Computed values

When LaPd2P2 [I4/mmm] is calculated with DFT (LDA) (remark: doubtful: it includes the strain energy of another functional's geometry), the formation energy is -1.08 eV atom⁻¹.
We ran DFT-r2SCAN on Na$_2$H$_8$AsPO$_{10}$ [Pm, no. 6] (at a pressure of 6 GPa) and found that its atomic volume is 8.7 Å^3/atom.
We ran TPSS on AlB$_3$N$_3$As [Pmm2, no. 25] (remark: doubtful: it includes the strain energy of another functional's geometry) and found that its formation energy is -0.33 eV atom⁻¹.
When Hf$_3$Ti$_2$CrN$_6$ [Pm, no. 6] is calculated with DFT (LDA), the net magnetic moment μ is 0.14 μB/atom.